First-principles data

Calculations on Al<sub>3</sub>BP<sub>3</sub>As(100) [Pmm2] (9.2 Å film) with N12-SX yield an electron affinity of 4.57 eV.
Calculations on a two-dimensional (2D) nanosheet of Bi<sub>2</sub>Se<sub>2</sub>Te with HSE06 (remark: doubtful) yield an electron affinity of 4.45 eV.
With r²SCAN+D3(BJ)-ATM, we obtain for Hg<sub>2</sub>ZnSTe<sub>2</sub>(100) [I-4m2] (10.9 Å film) an electron affinity of 4.36 eV.
Calculations on MgSn<sub>5</sub>Te<sub>6</sub>(010) [C2/m] (13.2 Å film) with vdW-DF3-opt1 yield an electron affinity of 4.20 eV.
With GGA-PBEsol, we obtain for KHBr<sub>2</sub>(100) [I4/mcm] (3.6 Å film) an electron affinity of 1.99 eV.
Calculations on the (11-20) surface of SrIrCoO6 [P312] (10.1 Å film) with HSE06 (remark: doubtful) yield an electron affinity of 6.46 eV.
Calculations on Cd<sub>2</sub>HgSSe<sub>2</sub>(110) [Cmc2<sub>1</sub>] (12.8 Å film) with r²SCAN+D3(BJ)-ATM yield an electron affinity of 4.47 eV.
Calculations on the (110) surface of HgZnTe2 [I-42d] (8.9 Å film) with GGA-PBEsol yield an electron affinity of 3.91 eV.